Calculated properties

trigonal LaAuZnAs2(11-20) surface (P3m1), 8.6 Å film
functional: DFT (PBEsol)
calculated smallest direct gap: 0.655 eV